Simulation summary

Crystal; Space group; Case; Functional; Remark; Result
Ga5AlP2As4; R3; +3.6% uniaxial deformation along [1-100]; DFT (LDA); -; "energy relative to the unstrained cell 10.06 meV/atom; uniaxial stress, positive in tension 4.075 GPa"
Nb3C2; R3m; -; v2-sregTM; -; density of states within about 0.2 eV of the Fermi level 0.523 states/eV per atom
Zr3Ta2Al; Cmmm; -; DFT-PBEsol; -; formation energy 0.0 eV/atom
RbAuF6; R-3m; on the lattice of CsAuF6; DFT-HSE06; without LO-TO splitting; highest zone-center phonon frequency 636 cm-1